Computed values

Crystal & System & Theory & Remark & Bader charge of Hf (with the core hole, counting its charge) [e] \\
\hline
fluorinated monoclinic HfO2(-111), with 18.3 F per nm² & surface Hf atom (bonded to 3 O and 4 F, and to S of the adsorbate; 2.1 Å below the adsorbate-free surface's top heavy atom) beside intact adsorbed BuSH, coverage 0.76 per nm² & r2SCAN on r2SCAN+rVV10 geometries & the surface is metastable, as it has a lower form; a bond of the surface opens; less sure, as electrons probably drifted into a level that the hole pulls down & 2.78 \\